{"compound": "Ge3N4", "space_group": "I4_1/amd, tetragonal", "system": "molybdenum-on-germanium substitution (Mo(Ge)) (6-fold site), 1 in 12", "method": "RS-DDH", "remark": "doubtful: the moment doesn't fit the electron count, so bands are partly filled on this k-mesh", "computed widest gap near the Fermi level [eV]": 0.560, "computed gap between filled and empty levels [eV]": 0.000, "net spin moment of the cell [μB]": 1.5, "largest spin moment on one atom [μB]": 1.271}